Computed values

rhombohedral InGa3BAs5 (#160); r2SCAN; ΔHf -0.2 eV/atom
rhombohedral Hf2NbMo3 (#166); PBEsol; bulk modulus B 196 GPa
rhombohedral KHfTe2 (#160); PBEsol; electronic density of states near the Fermi level (within about 0.2 eV) 0.476 states/eV per atom; mean Fermi velocity ⟨vF⟩ 4.737 10⁵ m/s; GH 21.24 GPa; VRH-averaged elastic modulus E 53.76 GPa; c11 64.23 GPa; c12 21.76 GPa
tetragonal TaCo (#123); r2SCAN (remark: not the ground state); electronic density of states near the Fermi level (within about 0.2 eV) 0.303 states/eV per atom; mean Fermi velocity ⟨vF⟩ 4.698 10⁵ m/s; spin polarization around the Fermi energy 35.49 %; largest on-site spin moment 1.671 μ_B
BaPdO3 (P63mc); TASK; electron band mass 2.11 m₀
cubic Co7Sn (#225); LDA; net magnetization 1.2 μB/atom
tetragonal Na2HF (#123); HSE06+BSE; binding energy of the lowest Q = 0 exciton 1.352 eV; photon energy of the first optically allowed exciton resonance 4.868 eV; strong optical absorption onset E_onset at 10 μm⁻¹ 4.632 eV; reflectivity R(λ = 589 nm) 7.185 %; RI at 589 nm 1.732
Nb3MoN4 (P-6m2), +1.5% biaxial strain in the (0001) plane; LDA; electronic density of states near the Fermi level (within about 0.2 eV) 0.299 states/eV per atom